With r2SCAN, we obtain for orthorhombic TiTaSiGe (space group Pmmm) a mean density of states in a window of roughly ±0.2 eV centred on E_F of 0.431 states/eV per atom.
Calculations on tetragonal HgMgSeTe (space group P4/mmm) with LDA yield a mean density of states in a window of roughly ±0.2 eV centred on E_F of 0.270 states/eV per atom and a Fermi-surface average of v_F of 7.786 10⁵ m/s.